First-principles data

HSE06 hybrid DFT predicts that a rhodium interstitial defect in 4H-SiC (4H polytype, charge +1, spin 1, about C3v symmetry, nucleus: C with 4 Si at 1.88 to 1.90 Å, 5.0 Å from the atom with the most spin, mean of 6 alike) (remark: the ground state is unsure) has a principal ¹³C hyperfine value (smallest in size) of 2.85 MHz, a principal ¹³C hyperfine value (middle in size) of 2.96 MHz, a principal ¹³C hyperfine value (largest in size) of 3.70 MHz and a core-polarization part of the isotropic ¹³C hyperfine coupling of -0.11 MHz.
ωB97X-D3(BJ) gives the gas-phase protolysis Ni(CH2CHCH2)Cp + CH3C(O)OH → Ni(CH3C(O)O)Cp + CH3CHCH2 a Ni-C distance (reacting bond in the first reactant) of 1.94 Å, a Ni-C Mayer bond order (reacting bond in the first reactant) of 1.96, a Hirshfeld charge on the Ni in the first reactant of 0.10 e, a H-O distance (reacting bond in the second reactant) of 0.97 Å and a H-O Mayer bond order (reacting bond in the second reactant) of 0.95.
PBEsol on r2SCAN+rVV10 geometries gives Zn/La co-doped SrZrO₃ perovskite (1 Zn replacing Zr and 2 La replacing Sr per 8 f.u.) (lowest-energy config. found, stress = 0, SG P1, pseudocubic a ≤ b ≤ c) (remark: not checked against measurements) a mean Born effective charge of Sr along a of 2.52 e, a mean Born effective charge of Sr along b of 2.52 e, a mean Born effective charge of Sr along c of 2.58 e, a mean Born effective charge of La along a of 3.85 e, a mean Born effective charge of La along b of 4.34 e and a mean Born effective charge of La along c of 4.01 e.
HSE06 hybrid DFT predicts that Na on Mg's site in MgO in Fm-3m (charge 0, spin 1/2, about Cs symmetry, nucleus: Na with 6 O at 2.17 to 2.23 Å, part of the defect, 2.23 Å from the atom with the most spin) (remark: HSE06, which gave the structure, may spread the hole too far; its structure isn't quite that of the measured centre; the isotropic part lacks core polarization) has an isotropic ²³Na hyperfine coupling a of -17.3 MHz and an axial ²³Na hyperfine coupling b (A∥ = a + 2b) of 3.44 MHz.